Calculated properties

SevenNet-l3i5 (machine-learned potential) run on gallium aluminum antimonide Ga3Al2Sb5 [Cm, monoclinic], aluminum-site zinc (site 2 of 2), 1 in every 6 substituted finished: substitution energy = 0.13 eV
DFT-PBEsol run on zirconium vanadium nitride ZrV2N3 [P-3m1, trigonal], (10-10) face, 10.5 Å thick film finished: surface energy = 2.16 J/m²
PBE+D3(BJ) run on NbWS2Se2 [P-6m2], Ta substituting for Nb, 1 in 4 finished: density of states within about 0.4 eV of the Fermi level = 0.386 states/eV per atom
RPBE run on L21 SnCo2V (110) surface, 6.4 Å thick film finished: work function = 4.34 eV
SevenNet-l3i5 (machine-learned potential) run on barium titanium lead oxide Ba2TiPbO6 [P4mm, tetragonal], neutral interstitial titanium, 30-atom supercell, elemental reference states finished: defect formation energy = -2.37 eV
DFT-PBEsol run on Sn2GeSiO8 [C2, monoclinic], tin-site aluminum, 1 in every 4 substituted finished: theoretical widest gap near the Fermi level = 2.759 eV, theoretical gap between filled and empty levels = 0.077 eV
DFT-PBEsol run on Al2In3P4Sb (010) surface [Cm, monoclinic], 6.2 Å thick film finished: mean distance to the nearest neighbour = 2.454 Å, distance between the film's outermost nuclei = 5.157 Å, shortest distance between two atoms = 2.323 Å
BLYP run on MoWGe2Si2 (100) surface [C2/m, monoclinic], 12.1 Å thick film finished: density of states within about 0.2 eV of the Fermi level = 0.576 states/eV per atom
DFT (r2SCAN) run on CuBiSeO (100) surface [P4/nmm, tetragonal], 7.9 Å thick film finished: theoretical band gap = 0.69 eV [measured: bulk CuBiSeO (ZrSiCuAs type, P4/nmm): band gap 0.8 eV (approximate)]
DFT-PBEsol run on wurtzite ZnS [P63mc], (10-10) surface, 16.4 Å film finished: surface energy = 0.48 J/m²
DFT (LDA) run on magnesium cadmium tin oxide MgCdSn2O6 [Cm, monoclinic] finished: mean electron mass = 0.22 electron masses
DFT-PBE run on rhodium iridium oxide RhIrO4 [Cmmm, orthorhombic], (010) face, 12.9 Å thick film finished: mean distance to the nearest neighbour = 1.970 Å, distance between the film's outermost nuclei = 12.18 Å, shortest distance between two atoms = 1.952 Å
DFT (LDA) run on Zr2N2S (11-20) surface [P6_3/mmc, hexagonal], 7.1 Å thick film finished: ionization potential = 5.92 eV
PBE+D3(BJ) run on LaAgOS [P4/nmm], (100) surface, 8.2 Å film finished: ionization potential = 4.09 eV
DFT-PBE run on WO3 (tungsten trioxide) [P4/nmm, tetragonal], oxygen-site nitrogen (next to 1 W), 1 in every 24 substituted finished: lattice constant a = 5.378 Å, lattice constant c = 3.979 Å, mean distance from the doped site to its nearest neighbour = 1.799 Å, change in volume per atom = 0.308 %
DFT-PBEsol run on Nb2Rh5Cu2Al5 intermetallic [P4mm, tetragonal] finished: density = 8.366 g/cm³, mean distance to the nearest neighbour = 2.575 Å, lattice constant a = 2.916 Å, lattice constant c = 22.47 Å, mean distance from Nb to its 14 nearest neighbours = 2.894 Å